RbAsF6 (space group R-3m); DD-r2SCANH with spin-orbit coupling; Eg^dir − Eg (DD-r2SCANH): 0.00 eV
Cs2CaSnBr6 (space group P21/c); DD-r2SCANH with spin-orbit coupling; Eg^dir − Eg (DD-r2SCANH): 0.04 eV